Calculations on ordered Ti<sub>0.75</sub>Hf<sub>0.25</sub>C in Cmmm (-3% biaxial strain parallel to (001), zero out-of-plane strain) with r2SCAN yield a DOS within ~0.2 eV of E<sub>F</sub> of 0.127 states/eV per atom and a mean biaxial stress (tension positive) of -21.96 GPa.
Calculations on Cu3Ga in Fm-3m with WC yield a DOS within ~0.2 eV of E<sub>F</sub> of 0.267 states/eV per atom and an average band velocity magnitude at E<sub>F</sub> of 11.82 10⁵ m/s.
Calculations on Ag<sub>6</sub>As<sub>2</sub>Sr in P4/mmm (at 3 GPa) with PBEsol yield a DOS within ~0.2 eV of E<sub>F</sub> of 0.341 states/eV per atom.
With LDA, we obtain for MgAl2B6 in P6/mmm a DOS within ~0.2 eV of E<sub>F</sub> of 0.090 states/eV per atom.
Calculations on L12 Ir<sub>3</sub>Ti in Pm-3m (at 4 GPa) with r2SCAN yield a DOS within ~0.2 eV of E<sub>F</sub> of 0.644 states/eV per atom and an average band velocity magnitude at E<sub>F</sub> of 4.967 10⁵ m/s.
With PBEsol, we obtain for Ni<sub>3</sub>Ti<sub>2</sub> in Cmcm (uniaxial strain ∥ [100]: +2%) a DOS within ~0.2 eV of E<sub>F</sub> of 0.764 states/eV per atom, a total energy per atom referenced to zero strain of 3.218 meV/atom and an axial stress under uniaxial loading (tensile positive) of 4.143 GPa.
With r2SCAN, we obtain for Ag<sub>3</sub>AuPd<sub>4</sub>Pt in Imm2 a DOS within ~0.2 eV of E<sub>F</sub> of 0.502 states/eV per atom.
With N12, we obtain for Al<sub>2</sub>FeHgRh<sub>4</sub> in P4/mmm a DOS within ~0.2 eV of E<sub>F</sub> of 0.348 states/eV per atom, a spin polarization ratio near the Fermi energy of -40.86 % and a maximum local spin moment of 3.026 μB.
With LDA, we obtain for germanium in P6/mmm a DOS within ~0.2 eV of E<sub>F</sub> of 0.396 states/eV per atom and an average band velocity magnitude at E<sub>F</sub> of 15.31 10⁵ m/s.
With r2SCAN, we obtain for PSc<sub>4</sub>Se<sub>3</sub> in I4/mmm (with the lattice vectors of Sc<sub>4</sub>AsSe<sub>3</sub>) a DOS within ~0.2 eV of E<sub>F</sub> of 0.432 states/eV per atom, a shear modulus (VRH average) of 51.09 GPa, an aggregate Young's modulus Y (VRH) of 126.7 GPa, a C11 of 192.0 GPa, a C12 of 29.62 GPa and a C13 of 31.98 GPa.
Calculations on MoS<sub>6</sub>V<sub>2</sub> in P-6m2 with r²SCAN+rVV10 yield a DOS within ~0.2 eV of E<sub>F</sub> of 0.145 states/eV per atom, a spin polarization ratio near the Fermi energy of -74.56 % and a maximum local spin moment of 1.019 μB.
Calculations on CdI2-type zirconium(IV) telluride (uniaxial strain ∥ [11-20]: +1%) with r²SCAN+D3(BJ) yield a DOS within ~0.2 eV of E<sub>F</sub> of 0.218 states/eV per atom, an average band velocity magnitude at E<sub>F</sub> of 3.791 10⁵ m/s, a total energy per atom referenced to zero strain of 0.648 meV/atom and an axial stress under uniaxial loading (tensile positive) of 0.681 GPa.
With r2SCAN, we obtain for Au<sub>3</sub>CuIn<sub>3</sub>Ni<sub>3</sub> in P3m1 a DOS within ~0.2 eV of E<sub>F</sub> of 0.442 states/eV per atom.
With rev-vdW-DF2, we obtain for NbSe<sub>2</sub>Te<sub>2</sub>Ti in P3m1 (with the lattice vectors of HfNbSe<sub>2</sub>Te<sub>2</sub>) a DOS within ~0.2 eV of E<sub>F</sub> of 0.642 states/eV per atom.
With mBEEF, we obtain for BaIn<sub>5</sub>Pd<sub>2</sub> in Immm a DOS within ~0.2 eV of E<sub>F</sub> of 0.315 states/eV per atom.
Calculations on BaIn<sub>3</sub>Mg in I-4m2 (at 3 GPa) with HSEsol yield a DOS within ~0.2 eV of E<sub>F</sub> of 0.247 states/eV per atom.
With r2SCAN, we obtain for Au<sub>4</sub>Ca<sub>5</sub>In in P4/mmm a DOS within ~0.2 eV of E<sub>F</sub> of 0.605 states/eV per atom.
With PBEsol+U, we obtain for LaAu2Si2 in P4/nmm a DOS within ~0.2 eV of E<sub>F</sub> of 0.295 states/eV per atom.
With HSE06, we obtain for AuRh<sub>2</sub> in P-3m1 a DOS within ~0.2 eV of E<sub>F</sub> of 0.713 states/eV per atom and an average band velocity magnitude at E<sub>F</sub> of 5.782 10⁵ m/s.
Calculations on AsLaSbY in R3m with PBEsol yield a DOS within ~0.2 eV of E<sub>F</sub> of 0.159 states/eV per atom, an average band velocity magnitude at E<sub>F</sub> of 5.761 10⁵ m/s, a shear modulus (VRH average) of 38.52 GPa, an aggregate Young's modulus Y (VRH) of 97.27 GPa, a C11 of 114.7 GPa and a C12 of 35.97 GPa.
Calculations on Mn<sub>3</sub>Pb in Pm-3m with r2SCAN (remark: not the ground state) yield a DOS within ~0.2 eV of E<sub>F</sub> of 1.149 states/eV per atom, an average band velocity magnitude at E<sub>F</sub> of 3.128 10⁵ m/s, a spin polarization ratio near the Fermi energy of -70.11 %, a C12 of 51.34 GPa, a C44 of 32.31 GPa and a maximum local spin moment of 3.943 μB.
With HSE06, we obtain for AlCoNi in P3m1 (remark: doubtful: the cell isn't fully relaxed) a DOS within ~0.2 eV of E<sub>F</sub> of 0.269 states/eV per atom, a spin polarization ratio near the Fermi energy of -14.27 % and a maximum local spin moment of 2.088 μB.
Calculations on C<sub>3</sub>Ge<sub>2</sub>Pb<sub>5</sub> in P3m1 with rev-vdW-DF2 yield a DOS within ~0.2 eV of E<sub>F</sub> of 0.304 states/eV per atom.
Calculations on CrPt<sub>6</sub>Sn in P4/mmm (with the lattice vectors of CrRh<sub>6</sub>Sn) with rVV10 yield a DOS within ~0.2 eV of E<sub>F</sub> of 0.993 states/eV per atom, a spin polarization ratio near the Fermi energy of 54.72 % and a maximum local spin moment of 2.650 μB.